Computed values

[r2SCAN meta-GGA] chlorine substituting for oxygen in amorphous indium gallium oxide with In:Ga = 2:1, charge +1, as a chloride ion, with Cl bonded to Ga at 2.31 Å, In at 2.54 Å, In at 2.77 Å, In at 2.92 Å (remark: a learned potential made the glass): highest harmonic vibrational frequency of the defect atoms (host fixed) = 332 1/cm, Bader partial charge on that chlorine = -0.64 e
[r2SCAN+rVV10] indium- and phosphorus-doped TiO₂ anatase (1 In and 1 P in place of titanium in 8 formula units), lowest-energy arrangement identified, unstressed, Cm, a ≤ b in the ideal anatase setting (remark: this method missed its lab check; the cell is polar, so this may be a frozen ferroelectric's response): soft-mode frequency along the a axis = 98 1/cm, soft-mode frequency ωs in the b direction = 293 1/cm, soft-mode frequency along the c axis = 233 1/cm, fraction of the a-axis ionic permittivity due to the soft mode = 0.12, fractional soft-mode contribution to ε_ion along b = 0.34, relative contribution of the soft mode to the lattice dielectric constant along c = 0.27
[r2SCAN+rVV10] amorphous Si3N4 with 4.3 NH2 and 4.3 NH per nm², bis(cyclopentadienyl)dimethylhafnium adsorbed on a full inhibitor layer of acetylacetone (enol) (bound by Hacac + NH2* → C5H7O2* + NH3; 3.4 per nm²), less one molecule per cell,, 1.16 nm² cell (remark: one patch of a glass that a learned potential made; the slab has a lower form): smallest adsorbate–inhibitor H–H separation = 2.15 Å, precursor Hf height above the top non-hydrogen atom of the undisturbed layer = 1.6 Å, Q_Bader(adsorbate) = 0.01 e
[transition-state theory on r2SCAN+rVV10] bare Ru(0001), reaction HfCp(OMe)3 → C8H13HfO3* + H* (by C-H scission; HfCp(OMe)3 = (cyclopentadienyl)trimethoxohafnium) at a full inhibitor layer of aniline (bound by aniline → C6H6N* + ½ H2; 1.9 per nm²), less one molecule per cell,, 1.57 nm² cell, gas at 10 Pa (remark: not checked against measurements; assumes that the H is carried off; with estimated vibrations): log10(net TOF / s⁻¹) at 150 °C, without competing reactions = 4.1, log10(net TOF / s⁻¹) at 250 °C, without competing reactions = 4.1, log10(net TOF / s⁻¹) at 350 °C, without competing reactions = 4.1
[PBE0-D3(BJ)//ωB97X-D3(BJ)] gas-phase dissociation CoCl2(NHMe2) → CoCl2 + HNMe2 (remark: not checked against measurements): bond dissociation energy D_0 = 1.33 eV
[HSE06 + Boltzmann transport with a constant relaxation time] intermetallic PdCu₄ [#84], structure optimized with r2SCAN (remark: the same calculation in r2SCAN missed its lab check on Hall coefficients for a constant mean free path): ordinary Hall effect (OHE) coefficient in a weak a-axis magnetic field at 295 K (negative for electrons) = -1.03 ×10⁻¹⁰ m³/C, normal Hall coefficient at 295 K in a weak magnetic field parallel to c (negative for n-type conduction) = 0.293 ×10⁻¹⁰ m³/C, ordinary ⟨RH⟩ (295 K, B → 0, orientation average) = -0.587 ×10⁻¹⁰ m³/C
[RPBE//rev-vdW-DF2] CH₃N(C)CH₂CN(CH₃)CH₃* → CH₃N(C)CH₂CN(CH₂)CH₃* + H* on Ni(111) (remark: not checked against measurements): reaction energy with each species adsorbed separately = 0.07 eV
[scalar-relativistic r2SCAN] an isolated pair of neutral Li and Pt atoms, lowest electronic state found, relative to the separate atoms (remark: not checked against measurements): pair interaction energy at an interatomic distance of 0.4 Å = 728.4 eV, pair interaction energy at an interatomic distance of 0.45 Å = 520.6 eV, pair interaction energy at an interatomic distance of 0.5 Å = 379.2 eV, pair interaction energy at an interatomic distance of 0.6 Å = 211.5 eV
[r2SCAN meta-GGA] TiSi [Pnma], free-standing 0.65 nm thick (100) film, 8 atomic layers, both faces Ti-terminated and cut 0.86 Å above the next Si layer, 300 K, current along [010] (remark: not checked against measurements; very sensitive to the Fermi level): ballistic conductance per width G/W at -0.2 eV relative to the Fermi level = 4.30 G₀/nm, ballistic conductance per width G/W at -0.1 eV relative to the Fermi level = 1.85 G₀/nm, ballistic conductance per width G/W at +0.1 eV relative to the Fermi level = 2.88 G₀/nm, ballistic conductance per width G/W at +0.2 eV relative to the Fermi level = 5.05 G₀/nm
[LAK on r2SCAN geometries] InGaZnO₄ in the amorphous phase, Zn atom (bonded to 4 O; 3.65 Å from the defect) at interstitial H (charge -1; as H on metal; nearest metals In at 1.7 Å, Ga at 2.4 Å, In at 2.6 Å, In at 3.1 Å and In at 3.2 Å) (remark: such values missed their lab check; a learned potential made the glass; usually not the lowest form at this charge): QCC C_Q for Zn-67 = 20.1 MHz
[HSE06 hybrid DFT] α-Al₂O₃, C-for-Al substitution neighboring interstitial O, charge +2, spin 1/2, about C1 symmetry, nucleus: O with 1 O at 1.40 Å and 1 C at 1.41 Å, part of the defect, 2.08 Å from the atom with the most spin (remark: the sign means little, as η is near 1): e²qQ/h for ¹⁷O = 17.7 MHz, asymmetry parameter η = 0.97
[PBEsol on rescaled r2SCAN geometries] MoP [P-6m2], free-standing 1.12 nm thick (10-10) film, 8 atomic layers, unlike faces with the top one P-terminated, with 9.7 H atoms/nm² adsorbed in an ordered layer on the top face, 300 K, current along [0001] (remark: not checked against measurements): ballistic conductance per width G/W at -0.2 eV relative to the Fermi level = 9.58 G₀/nm, ballistic conductance per width G/W at -0.1 eV relative to the Fermi level = 7.61 G₀/nm, ballistic conductance per width G/W at +0.1 eV relative to the Fermi level = 7.13 G₀/nm, ballistic conductance per width G/W at +0.2 eV relative to the Fermi level = 7.96 G₀/nm
[PBE0-D3(BJ)] gas-phase reaction BiH2(tBu) → BiH2 + tBu: Bi-C bond length to the leaving ligand in the reactant = 2.294 Å, total bond order to the leaving ligand (Wiberg-Mayer analysis) = 0.89, compliance-based force constant of the bond that breaks = 153 N/m, Q_Bader(L), L = leaving ligand, reactant geometry = -0.23 e, electronic bond dissociation energy without fragment relaxation = 211 kJ/mol
[r2SCAN meta-GGA] Ag [#225], (111) cleavage through a layer of substitutional Ge on Ag sites, 3.42 Ge atoms/nm² (1 per 4 primitive surface cells), charge-neutral supercell, cleaved between atomic layers 2.37 Å apart, Ge on the relaxed cleavage surface: work function (of the face with Ge) = 4.46 eV
[CCSD(T)//ωB97X-D3(BJ)] gas-phase MoHCl₃ fragmenting into MoCl₃ and atomic hydrogen (remark: not checked against measurements): bond dissociation energy D_0 = 2.40 eV
[ωB97M-V/C-PCM//B3LYP-D4] OH⁻-induced splitting of the Si–N bond of the water-solvated silicon nitride cluster Si(NH₂)₃-NHSiH₃, microsolvated by 3 extra waters, 1 mol/L etchant, associative route (remark: this method missed its lab check; in ωB97M-V/SMD it lies below a neighboring minimum, so is no barrier from that side): G_rel of the 3rd TS (Si-N bond-breaking step, T = 25 °C, zero at isolated reactants) = 72.2 kJ/mol